According to GW (G₀W₀@PBEsol), HfGeO<sub>4</sub> in #65 (at the lattice parameters of TiGeO<sub>4</sub>) has a calculated energy gap of 3.81 eV.

At the PBE level, rutile-type IrO<sub>2</sub> (external pressure of 4 GPa) shows a calculated energy gap of 0.00 eV. In experiments on IrO2 (rutile, P42/mnm) at ambient pressure, the band gap is 0 eV (metallic, no gap).